Q: What does GGA-PBEsol give for a sheet of BiSb5Se9 (+1.6% uniaxial strain in its plane, at right angles to a shortest lattice vector)?
A: The energy relative to the unstrained cell is 1.399 meV/atom, the uniaxial stress, positive in tension is 1.020 N/m and the hole mass (harmonic mean over directions) is 0.720 m_e.

Q: What does GGA-PBEsol give for Li₂BrCl [P4/mmm]?
A: The volume is 18.1 Å³/atom.

Task: estimate the rVV10 result for TiGaCl6 [R3].
Answer: density 2.870 g/cm³, mean distance to the nearest neighbour 2.419 Å, lattice constant a 6.209 Å and mean distance from the Ga site to its 6 nearest neighbours 2.444 Å

Task: estimate the GGA-PBEsol result for B20 OsSi ((111) in-plane biaxial strain of -2%).
Answer: lowest optical phonon at the zone centre (negative if imaginary) 116.2 cm⁻¹

Q: What does GGA-PBE give for V₂PBr [Amm2] (pressurized to 10 GPa) (remark: doubtful)?
A: The lattice constant a is 6.576 Å, the lattice constant c is 5.518 Å, the mean distance to the nearest neighbour is 2.394 Å, the shortest distance from P to its first shell of neighbours is 2.320 Å, the longest distance from P to its first shell of neighbours is 2.333 Å and the change in volume is -19.82 %.

Task: estimate the MS2 result for SiGa [I-4m2].
Answer: density of states within about 0.2 eV of the Fermi level 0.409 states/eV per atom and mean Fermi velocity 11.78 10⁵ m/s

Task: estimate the GGA-PBEsol result for Cu2PbGeS4 [I-4] (+2.4% biaxial strain in the (001) plane).
Answer: lowest optical phonon at the zone centre (negative if imaginary) 36.93 cm⁻¹

Q: What does HSE give for SnSi₇ [Pmm2] (remark: doubtful: the step to a band edge, which was taken from another method's bands, may not hold here)?
A: The calculated band gap is 0.81 eV.

Q: What does GGA-PBE give for Cd₂CaAs₂ [P3̄m1] (remark: doubtful: the gap is so narrow that the bands may be inverted)?
A: The mean electron effective mass is 0.03 m_e.

Task: estimate the GGA-PBEsol result for Ru₃PtGeSi₃ [Pm].
Answer: density of states within about 0.2 eV of the Fermi level 0.470 states/eV per atom

Q: What does GGA-PBE give for TiHfBN [R3m]?
A: The density of states within about 0.2 eV of the Fermi level is 0.223 states/eV per atom and the mean Fermi velocity is 4.178 10⁵ m/s.

Task: estimate the PBE+rVV10L result for Sn₂In₂Pd₃Co₃ [Pmm2] (remark: doubtful: it includes the strain energy of another functional's geometry).
Answer: formation energy -0.11 eV/atom

Task: estimate the GGA-PBE result for NiCoGeSi [P2₁] (+2.4% [010] uniaxial strain).
Answer: volume 12.1 Å³/atom

Q: What does r²SCAN give for cubic TiSrO₃ [Pm3̄m] ((001) in-plane biaxial strain of -0.75%) (remark: doubtful)?
A: The hole mass (harmonic mean over directions) is 1.191 m_e.

Task: estimate the GGA-PBEsol result for a sheet of In₂BaTe₄ (in the unit cell of BaBi₂Te₄).
Answer: calculated smallest direct gap 0.819 eV

Q: What does SevenNet-l3i5 (machine-learned potential) give for PbSi₅Ge₆ [P3m1] (-1% [0001] uniaxial strain)?
A: The volume is 23.5 Å³/atom.

Task: estimate the GGA-PBEsol result for alpha-GeTe [R3m].
Answer: calculated smallest direct gap 0.496 eV

Task: estimate the GGA-PBEsol result for ScKO₂ [R3̄m] (-3% [11̄00] uniaxial strain).
Answer: energy relative to the unstrained cell 8.288 meV/atom and uniaxial stress, positive in tension -6.336 GPa

Q: What does WC give for a sheet of CdF₂ (biaxial in-plane strain ε = +2%) (remark: doubtful)?
A: The hole mass (harmonic mean over directions) is 3.108 m_e.

Task: estimate the PBE+SOC result for tetragonal rutile SnO₂.
Answer: lowest optical phonon at the zone centre (negative if imaginary) 109.3 cm⁻¹

Q: What does r²SCAN give for Si₂CGe [P3m1] (-0.75% [0001] uniaxial strain)?
A: The density of states within about 0.4 eV of the Fermi level is 0.129 states/eV per atom, the energy relative to the unstrained cell is 0.714 meV/atom and the uniaxial stress, positive in tension is -2.156 GPa.

Q: What does PET-MAD-S 1.6 (machine-learned potential) give for β-TeO₃ (pressurized to 5 GPa)?
A: The lowest optical phonon at the zone centre (negative if imaginary) is 231.5 cm⁻¹.

Task: estimate the GGA-PBEsol result for a sheet of InTe (on the lattice of InSe).
Answer: ionization energy 4.81 eV

Q: What does PET-MAD-S 1.6+D3(BJ) (machine-learned potential) give for HgGeSe2 [Pmn21] (-2.4% biaxial strain in the (001) plane) (remark: doubtful: it relaxed to a cell whose proportions differ from the given one's by over 8%)?
A: The energy relative to the unstrained cell is 4.911 meV/atom and the mean in-plane stress, positive in tension is -1.365 GPa.